First-principles data

| compound | space group | system | functional | result |
|---|---|---|---|---|
| Zn<sub>4</sub>MgSe<sub>4</sub>Te(010) surface | Cm, No. 8 | 4.1 Å film | HSE | mean NN distance 2.417 Å; slab thickness between the outermost nuclei 2.808 Å; shortest interatomic contact 2.375 Å |
| Zr<sub>3</sub>C<sub>2</sub>N | - | (10-10)-oriented slab, about 8 Å thick ({211} on the underlying cubic axes), with B for the outermost C | GGA-PBEsol | mean NN distance 2.238 Å; height difference Δz between the highest and lowest atoms 7.867 Å; distance from a substituted site to the nearest host atom in the film 2.313 Å |
| NiScP(010) surface | Pnma, No. 62 | 7.4 Å film | r²SCAN | mean NN distance 2.366 Å; slab thickness between the outermost nuclei 5.713 Å; shortest interatomic contact 2.198 Å |
| SnV<sub>2</sub>(100) surface | I4/mmm, No. 139 | 6.5 Å film | r²SCAN | mean NN distance 2.504 Å; slab thickness between the outermost nuclei 5.258 Å; shortest interatomic contact 2.401 Å |
| Co<sub>5</sub>TaTi<sub>4</sub>(101) surface | P4/mmm, No. 123 | 11.4 Å film | r²SCAN | mean NN distance 2.521 Å; slab thickness between the outermost nuclei 10.82 Å; shortest interatomic contact 2.429 Å |
| NiZrSi(001) surface | I4/mmm, No. 139 | 6.5 Å film | r²SCAN | mean NN distance 2.493 Å; slab thickness between the outermost nuclei 4.131 Å; shortest interatomic contact 2.388 Å |
| InAl2Sb3 | Cc | (010) surface, 20.0 Å film | HSE | mean NN distance 2.688 Å; slab thickness between the outermost nuclei 18.28 Å; shortest interatomic contact 2.634 Å |
| ordered Ba<sub>0.5</sub>Ca<sub>0.5</sub>(100) surface | P4/nmm, No. 129 | 9.3 Å film | r²SCAN | mean NN distance 4.025 Å; slab thickness between the outermost nuclei 7.504 Å; shortest interatomic contact 3.915 Å |
| GaBa(11-20) surface | P6<sub>3</sub>/mmc, No. 194 | 11.2 Å film | r²SCAN | mean NN distance 2.963 Å; slab thickness between the outermost nuclei 8.628 Å; shortest interatomic contact 2.559 Å |
| ordered Mg<sub>0.2</sub>Zn<sub>0.8</sub>Se(100) surface | I-4, No. 82 | 18.0 Å film | HSE | mean NN distance 2.417 Å; slab thickness between the outermost nuclei 17.92 Å; shortest interatomic contact 2.257 Å |
| Ag2Sn3Se8 | C2/m | (100) surface, 12.5 Å film | r²SCAN | mean NN distance 2.672 Å; slab thickness between the outermost nuclei 9.829 Å; shortest interatomic contact 2.624 Å |
| InAgMg<sub>2</sub>S<sub>4</sub>(010) surface | Cm, No. 8 | 4.1 Å film | HSE | mean NN distance 2.374 Å; slab thickness between the outermost nuclei 2.807 Å; shortest interatomic contact 2.327 Å |
| Cu<sub>2</sub>NiCo(11-20) surface | R-3m, No. 166 | 6.2 Å film | GGA-PBEsol | mean NN distance 2.378 Å; slab thickness between the outermost nuclei 4.907 Å; shortest interatomic contact 2.272 Å |
| PrTeCl(100) surface | P4/nmm, No. 129 | 4.4 Å film | GGA-PBEsol | mean NN distance 2.944 Å; slab thickness between the outermost nuclei 3.325 Å; shortest interatomic contact 2.884 Å |
| Al<sub>4</sub>NiPtIr<sub>2</sub>(110) surface | P4mm, No. 99 | 6.2 Å film | r²SCAN | mean NN distance 2.526 Å; slab thickness between the outermost nuclei 4.481 Å; shortest interatomic contact 2.394 Å |
| Al<sub>6</sub>Zn<sub>2</sub>Ni(10-10) surface | P-62m, No. 189 | 11.9 Å film | r²SCAN | mean NN distance 2.509 Å; slab thickness between the outermost nuclei 10.30 Å; shortest interatomic contact 2.418 Å |
| PtRhW(100) surface | Imm2, No. 44 | 5.5 Å film | r²SCAN | mean NN distance 2.558 Å; slab thickness between the outermost nuclei 4.112 Å; shortest interatomic contact 2.518 Å |
| Al<sub>5</sub>Co<sub>2</sub>Hf(100) surface | I4/mmm, No. 139 | 9.8 Å film | r²SCAN | mean NN distance 2.469 Å; slab thickness between the outermost nuclei 8.004 Å; shortest interatomic contact 2.313 Å |
| Ga<sub>4</sub>Ir<sub>2</sub>Sc<sub>3</sub> | - | (001)-oriented slab, about 14 Å thick (on the ordered crystal's own axes), with Zn for the outermost Ga | GGA-PBEsol | mean NN distance 2.611 Å; height difference Δz between the highest and lowest atoms 12.09 Å; distance from a substituted site to the nearest host atom in the film 2.546 Å |
| Ga<sub>2</sub>Mo<sub>2</sub>Ti(100) surface | P4/mbm, No. 127 | 16.7 Å film | r²SCAN | mean NN distance 2.524 Å; slab thickness between the outermost nuclei 15.46 Å; shortest interatomic contact 2.430 Å |
| AgRbF<sub>2</sub>(10-10) surface | R-3m, No. 166 | 5.9 Å film | GGA-PBEsol | mean NN distance 2.251 Å; slab thickness between the outermost nuclei 6.325 Å; shortest interatomic contact 1.976 Å |
| Bi<sub>2</sub>CaO<sub>4</sub>(110) surface | C2/m, No. 12 | 13.3 Å film | HSE | mean NN distance 2.118 Å; slab thickness between the outermost nuclei 12.15 Å; shortest interatomic contact 2.013 Å |
| SnNiTiS<sub>3</sub> | P2<sub>1</sub>/m, No. 11 | freestanding sheet, 1 layer | r²SCAN+rVV10 | mean NN distance 2.348 Å; height difference Δz between the highest and lowest atoms 5.735 Å; lattice constant a 3.473 Å; cell length b 9.583 Å |
| ZnMg<sub>4</sub>Ca<sub>2</sub> | - | (0001)-oriented slab, about 15 Å thick (on the ordered crystal's own axes), with Li for the outermost Mg | GGA-PBEsol | mean NN distance 2.944 Å; height difference Δz between the highest and lowest atoms 13.50 Å; distance from a substituted site to the nearest host atom in the film 3.082 Å |